As measured, BeB2 (phase not stated) has a formation enthalpy of -15.5 kcal/mol (298 K).
Q: What does the RPA on formation and cohesion (on PBEsol's orbitals) give for BeB2 (space group F-43m)?
A: The formation energy by the RPA is -0.02 eV per atom and the cohesive energy by the RPA is 4.74 eV per atom.

Q: What does r2SCAN meta-GGA give for ZrTa2Ni9 (space group I4/mmm)?
A: The magnetic moment is 0.00 μB/atom.